Compound & Symmetry & Theory & Formation energy [eV/atom] \\
\hline
GaTiSbO6 & P42nm & r²SCANh & -2.32 \\